compound  space group  case  functional  HSE06 starting-point band gap for G0W0 [eV]
VO  Pmmn  start: HSE06  DFT (HSE06)  3.16